Computed values

Pd5S2(0 0 1) surface [C2/c], 5.3 Å thin film | DFT (PBEsol) | specific surface energy 0.88 J/m^2
PtPd2Al [I4/mcm], Ag-on-Pt substitution, 1/8 substitution | r2SCAN+rVV10 | ΔE_sub 0.63 eV
Sc3Pd2Al4 [P-6] | DFT (PBEsol) | enthalpy of formation -0.76 eV per atom
lithium oxide(0 0 1) surface [P4_2/mnm], 4.6 Å thin film | HISS | CBM depth below vacuum 1.57 eV
VTlF2, (11-20) film, about 10 Å thick (on the ordered crystal's own axes), with In for the outermost Tl | WC | magnetic moment per atom 0.75 μ_B/atom
La8GeTe4S3 [R-3m], neutral La vacancy (next to 3 S and 3 Te), 32-atom host supercell | DFT (r2SCAN) | average outward relaxation of the first-neighbor shell around the defect 0.064 angstrom | maximum host-atom displacement Δr_max 0.156 angstrom
CuIn5S4Se4 [P-42m], neutral S-on-Se antisite, pure-element reservoirs, 28-atom supercell | DFT (r2SCAN) | defect formation energy -0.11 eV
Ti2Sn3SSe9 [P1] | optB88-vdW | DOS within ~0.4 eV of EF 0.404 states/eV per atom
MgScCu2, (10-10)-oriented slab, around 11 Å in thickness, indices relative to the ordered structure's axes | hybrid DFT (HSE06) | work function φ 3.65 eV
Cd2Zn3S4Se(1 0 0) surface [I-4m2], 5.9 Å thin film | DFT (PBEsol) | calculated VBM–CBM gap 1.71 eV
Fe3Co4Pt3Ni2 [Pm], Cu-on-Ni substitution (13-fold site), 1/6 substitution | DFT (r2SCAN) | DOS within ~0.4 eV of EF 0.643 states/eV per atom | spin polarization P close to the Fermi level -60.43 % | net spin magnetic moment per cell 56.95 Bohr magnetons | max. atomic spin moment ms 3.099 Bohr magnetons
Pt2SSe2Te [Pm], As substituting for Te (site 2 of 2), 1 in 4 | HSE06+D3(BJ) | ΔE_sub 0.12 eV
NbV5C4 [P4/m] | RPA@r2SCAN | mixing enthalpy with respect to P4/mbm Nb3C2 and P4/mbm V3C2 93.73 meV per atom
CoGa2S4 [I-4] | PBEsol+DMFT | max. long-lived d moment (PM state) 2.777 Bohr magnetons | largest instantaneous d-electron local moment 2.828 Bohr magnetons
rutile-type tungsten dioxide, S-on-O substitution, doped with 25% sulfur | r2SCAN+SOC | DOS within ~0.4 eV of EF 0.306 states/eV per atom
LaCo2Zn5(0 1 0) surface [Immm], 7.2 Å thin film | BEEF-vdW (remark: doubtful: it includes the strain energy of another functional's geometry) | specific surface energy 1.11 J/m^2